Simulation summary

Si(001)-(2×1) with all other surface sites capped by H, reaction AsH3(g) → AsH2* + H* (dissociative adsorption) at the two atoms of one dimer (bare Si and bare Si), slab model with a 2.36 nm² lateral cell by transition-state theory on HSE06-D3(BJ)//r2SCAN+rVV10 with a ωB97M-V cluster correction (remark: r2SCAN+rVV10 missed its lab check on barriers) => log10 of the rate of crossing the barrier in s⁻¹ (from the gas at 1 Torr, per free site, 400 °C) 3.3, log10 of the rate of crossing the barrier in s⁻¹ (from the gas at 1 Torr, per free site, 600 °C) 3.2, log10 of the rate of crossing the barrier in s⁻¹ (from the gas at 1 Torr, per free site, 800 °C) 3.1, log10 of the rate of crossing the barrier in s⁻¹ (from the gas at 1 Torr, per free site, 1000 °C) 3.1, log10 of the rate constant of crossing the barrier in s⁻¹ (from the adsorbed state, 400 °C) 7.6, log10 of the rate constant of crossing the barrier in s⁻¹ (from the adsorbed state, 600 °C) 8.8
(101) surface of α-cristobalite SiO2 with a single-silanol density of 4.9 nm⁻², etch step (*O)3Si(CH3) + HF(g) → (*O)2SiF(CH3) + *OH (HF breaking the Si-O back bond), simulation box with 1.63 nm² in-plane area by transition-state theory on HSE06-D3(BJ)//r2SCAN+rVV10 with a ωB97M-V cluster correction (remark: r2SCAN+rVV10 missed its lab check on barriers) => log10 of the rate of crossing the barrier in s⁻¹ (from the gas at 1 Torr, per free site, 25 °C) -15.4, log10 of the rate of crossing the barrier in s⁻¹ (from the gas at 1 Torr, per free site, 250 °C) -7.8, log10 of the rate of crossing the barrier in s⁻¹ (from the gas at 1 Torr, per free site, 600 °C) -3.7, log10 of the rate constant of crossing the barrier in s⁻¹ (from the adsorbed state, 25 °C) -14.4, log10 of the rate constant of crossing the barrier in s⁻¹ (from the adsorbed state, 250 °C) -3.0, log10 of the rate constant of crossing the barrier in s⁻¹ (from the adsorbed state, 600 °C) 3.1